DFT results

compound  space group  system  method  remark  result
Si substituting for Al at the coincidence interface of NiAl(110) with Si-terminated 3C-SiC(111)  -  one solute atom per 1.16 nm², matched at 10:14 surface cells, rotated by 10.9°, SiC strained by 1.4% and -0.6%  RPBE  the same calculation in r2SCAN missed its lab check; an idealized interface, with no sites tried inside the SiC; includes a transfer of charge that parted faces wouldn't have  solute-induced change in the work of separation per solute atom in the Rice-Wang model, solute on the SiC side after fracture (negative = embrittling) 1.05 eV
reaction 2 Co(iPr-dad)2(g) + 9 AlH3(N(CH3)3)(g) → Co2Al9(s) + 9 N(CH3)3(g) + 12 C2H4(g) + 8 HCN(g) + 35/2 H2(g)  -  iPr-dad: 1,4-diisopropyl-1,4-diazabutadiene  ωB97M-V with measured sublimation enthalpies and rev-vdW-DF2's formation energy of the solid  this method missed its lab check  ΔrH(298 K) 16.12 eV
amorphous In-Ga-Zn oxide (In:Ga:Zn = 3:1:1)  -  O atom (bonded to 4 In; 2.49 Å from the defect) at an O vacancy (charge +2; the missing O was bonded to 4 In; nearest metals In at 2.3 Å, In at 2.4 Å, In at 2.5 Å, In at 2.6 Å and In at 3.6 Å)  HSE06 on r2SCAN geometries  such values missed their lab check; a learned potential made the glass  NQCC C_Q for ¹⁷O -1.59 MHz
clean m-HfO₂(001)  -  surface Hf atom (bonded to 6 O, and to O of the adsorbate; 1.1 Å below the adsorbate-free surface's top heavy atom) beside intact adsorbed MeOH, coverage 0.95 per nm²  PBEsol ΔSCF on r2SCAN+rVV10 geometries  its lab check passed, but had no case like this; the surface is metastable, as it has a lower form; at best metastable, as a reacted form is lower; less sure for a transition metal in a compound  ΔEB(Hf 4f7/2) relative to the substrate line 0.11 eV
normal O site near the interface of an amorphous HfO₂ film on amorphous In₂O₃  -  1.0 Å into the amorphous HfO2 from interface 1, total charge +1, reaction: O-H → H on another O, sought towards the channel's middle  r2SCAN  one path at one site in one model; the start is hardly a minimum; only H's modes are counted, with one too many at the saddle; not checked against measurements  ZPE correction to the forward barrier (H) -0.088 eV; ΔE_ZPE‡ (forward, D) -0.062 eV; zero-point contribution to the barrier of the back reaction with hydrogen -0.130 eV; ΔZPE of the reverse barrier with deuterium -0.092 eV; ZPE correction to the reaction energy (H) 0.042 eV; ZPE correction to ΔE_rxn with D in place of H 0.030 eV
reaction C₂H₂(g) + e⁻ → C₂H⁻(g) + H(g)  -  parent molecule: acetylene  ωB97M-V//ωB97X-D3(BJ)  not checked against measurements  thermochemical threshold at 0 K 2.67 eV
low-density non-crystalline InGaZnO₄ (mass density 5.53 g/cm³)  -  Ga atom (neighbours O at 1.85, 1.89, 1.92 and 2.04 Å; H at 1.68 Å; nearest metal In at 2.98 Å; 1.68 Å from the defect) at an O vacancy holding one H (charge +1; as H on metal; the missing O was bonded to 3 In and 1 Ga; nearest metals Ga at 1.9 Å, In at 2.3 Å, In at 2.4 Å, In at 2.5 Å and In at 3.0 Å)  LAK on r2SCAN geometries  such values missed their lab check; a learned potential made the glass; the sign means little, as η is near 1  ⁷¹Ga quadrupolar coupling constant C_Q -11.7 MHz; η (EFG) 0.95
H loss from cyclo[CCH(O)CH₂CH₂CCHCH₂CH]* to the surface, giving cyclo[CCH(O)CH₂CH₂CCHCHCH]* + H*, on Rh(211)  -  -  rev-vdW-DF2  not checked against measurements  reaction energy with each species adsorbed separately -0.64 eV
surface reaction Pt(CH₃)₃_ads → Pt(CH₃)₂_ads + CH₃_ads over Pt(111)  -  -  RPBE//rev-vdW-DF2  -  transition-state energy relative to the adsorbed reactant 0.88 eV
baddeleyite (O₂Zr)  -  Fe replacing Zr (Fe_{Zr}), charge 0, spin 2, about C1 symmetry, nucleus: Fe with 6 O at 1.82 to 2.31 Å, part of the defect and with the most spin  r2SCAN on HSE06 geometries  transition-metal guests' couplings missed their lab check; the ground state is unsure; the orbital term is left out, and may be large  ⁵⁷Fe isotropic HFC constant -12.3 MHz; anisotropic ⁵⁷Fe hyperfine coupling constant b (A∥ = a + 2b) 3.19 MHz
wurtzite GaN  -  defect pair of P replacing N and a Ga self-interstitial (P_{N}–Gaᵢ), charge +1, atom: P with 5 Ga at 2.24 to 2.32 Å, part of the defect  r2SCAN  -  ground-state partial charge on phosphorus from Bader analysis -1.11 e
gas-phase dissociative ionization e⁻ + RhMeF → RhF⁺ + CH3 + 2 e⁻  -  -  B2GP-PLYP-D3(BJ)//ωB97X-D3(BJ)  not checked against measurements  thermochemical threshold at 0 K 11.36 eV
HfO2/SiO2 on Si(001)  -  O atom (bonded to 2 Si at 1.59 to 1.65 Å with an angle of 157°; 2.5 Å from the defect's centre; at the Si/SiO2 interface at the channel's upper face) at interstitial H (charge +1; 0.7 Å into the Si from the Si/SiO2 interface at the channel's upper face) in a stack  HSE06 ΔSCF  atoms' shifts narrowly missed their lab check; one small model of the interface  O 1s core-level shift relative to the same atom in the defect-free structure 0.86 eV
a stack of amorphous HfO2 between TaN(001) electrodes with 4.8 more O per nm²  -  -  HSE06  one small model of the interface  excess Bader electrons on the electrode per unit interface area -5.83 per nm²
clean TiN(100)  -  tricarbonyl(2,3-dimethylbutadiene)ruthenium adsorbed on a full inhibitor layer of 3-hexyne (bound by hexyne → C6H9* + ½ H2; 2.8 per nm²), 1.78 nm² cell, gas at 10 Pa  transition-state theory on r2SCAN+rVV10  not checked against measurements; its electronic state is in doubt; with estimated vibrations  log₁₀ of the equilibrium fractional surface coverage of the undissociated molecule at 250 °C, reactions excluded -9.1
Al₂Cu  #140  off-center Cl_Cu  PBEsol  not checked against measurements  ΔEf relative to the most stable Cl site (Cu-rich limit set by E_f = 0 for a native defect) 1.66 eV; ΔEf relative to the most stable Cl site (Al-rich limit set by E_f = 0 for a native defect) 0.41 eV; E_f − E_f,min for Cl sites at mid-range chemical potentials 0.99 eV
O vacancy in amorphous Al₂O₃ stack with Mo(110) electrodes  -  7.4 Å from the electrode's outer plane at interface 1, in the amorphous Al2O3, at a site bonded to 3 Al, 8.9×10¹³ per cm²  LAK  one site in one model; includes a wider rearrangement of the stack; a lone defect's would differ; not checked against measurements  E_form (EF = electrode Fermi level, μ referenced to molecular O₂) 6.25 eV; scavenging energy for moving this site's O to an interstitial site inside the electrode (negative = favourable) 5.57 eV; energy to move O from this site to the nearer interface (negative if favorable) 1.86 eV
gaseous trimethyl(pyrrolidino)silane (SiMe3(NC4H8))  -  Si atom (bonded to N and 3 C), isolated molecule  r2SCAN ΔSCF on r2SCAN+rVV10 geometries  -  Si 2p3/2 BE (vs. E_vac, one-point calibration to experiment) 105.70 eV; Si 2p3/2 CLS relative to Si coordinated to 4 H in an isolated SiH₄ molecule -1.40 eV; initial-state contribution to the Si 2p3/2 core-level shift relative to Si bonded to 4 H in gas-phase SiH₄ -0.73 eV; Si 2p3/2 core-level shift minus its initial-state part, relative to Si bonded to 4 H in gas-phase SiH₄ -0.67 eV
clean NiAl(110)  -  surface Al atom (bonded to 6 Ni and 4 Al, and to O of the adsorbate; 0.1 Å above the adsorbate-free surface's top heavy atom; one of 2 alike) beside intact adsorbed Cr(CO)6, coverage 1.08 per nm²  r2SCAN ΔSCF on r2SCAN+rVV10 geometries  its lab check passed, but had no case like this; its calibration, in a metal, may not carry over; at best metastable, as a reacted form is lower  binding energy Eb of the aluminum 2p3/2 level with respect to the Fermi energy after calibration to one experimental line 73.02 eV
Ge-substituted anatase TiO₂ (4 Ge on Ti sites per 8 formula units)  -  one quasi-random cell, stress-free, space group P2221, the ideal anatase cell's axes a ≤ b  PBEsol  the same calculation in PBEsol on the r2SCAN+rVV10 structure missed its lab check  aa component of the electronic dielectric tensor 5.32; b-axis optical permittivity 5.32; optical dielectric constant along the c axis 5.24
CH₂NCCH(a) → CHCNCH(a) + H(a) on the Ru(10-11) facet  -  -  r2SCAN+rVV10//rev-vdW-DF2  not checked against measurements  reaction energy with each species adsorbed separately 0.00 eV
orthorhombic Pca2_1 Hf₀.₅Zr₀.₅O₂ with Y and Ti on 12.5% and 6.25% of the cation sites and compensating V_O on 3.12% of the O sites  -  stress-free, one quasi-random Hf13Zr13Y4Ti2O62 cell, single domain, axis 1 the long one and 3 along the polarization as counted from fluorite  PBEsol  not checked against measurements; the polar phase is strongly distorted  d33 -1.1 pm/V; d31 -0.6 pm/V; d32 -1.0 pm/V; d15 0.3 pm/V; d24 11.5 pm/V; effective thin-film piezoelectric constant d33,f, clamped in plane, along c -1.68 pm/V
α-quartz SiO2(0001) with 9.7 F per nm²  -  etch step (*O)2SiF2 + CHF3(g) → (*O)SiF3 + *OCHF2 (CHF3 breaking the Si-O back bond), 1.44 nm² cell  transition-state theory on r2SCAN+rVV10  this method missed its lab check on barriers  log10 of the forward rate per vacant site (s⁻¹) from the gas at a reactant partial pressure of 1 Torr and 25 °C -44.6; log10 of the forward rate per vacant site (s⁻¹) from the gas at a reactant partial pressure of 1 Torr and 250 °C -25.1; log10 of the forward rate per vacant site (s⁻¹) from the gas at a reactant partial pressure of 1 Torr and 600 °C -14.6; base-10 logarithm of the first-order rate constant in s⁻¹ for reaction of the adsorbed reactant at 25 °C -37.4; base-10 logarithm of the first-order rate constant in s⁻¹ for reaction of the adsorbed reactant at 250 °C -16.7
cyclo[CH2CH2CH2CH2CHCH] adsorbed on Si-terminated tetragonal MoSi2(112)  -  -  rev-vdW-DF2  this method missed its lab check  adsorption energy ΔE_ads (exothermic negative) -1.28 eV; formation energy (reference species: CH₄(g), H₂(g)) 3.95 eV